r²SCAN+D4 predicts that LaLuCu2O2Se2 (space group P4mm) (+2% biaxial strain in the (100) plane) (remark: without LO-TO splitting) has an ω_max(Γ) of 496 1/cm.